Computed values

[r2SCAN meta-GGA] amorphous InGaZnO4 generated with a cooling rate of 270 K/ps, O atom (bonded to 1 In, 1 Ga and 1 Zn at 1.83 to 2.13 Å), no defects, quench #1 (remark: such values missed their lab check; a learned potential made the glass): quadrupole coupling C_Q of ¹⁷O = 5.24 MHz, field-gradient asymmetry η = 0.62